DFT results

According to PBEsol, Sr2CaTe3 in P-3m1 has a directionally averaged hole effective mass (harmonic mean) of 0.317 m_0, a modulus of rigidity (Hill average) of 22.73 GPa, a Young's modulus E in the Hill approximation of 56.63 GPa, an elastic constant C11 of 65.46 GPa and an elastic constant C12 of 19.26 GPa.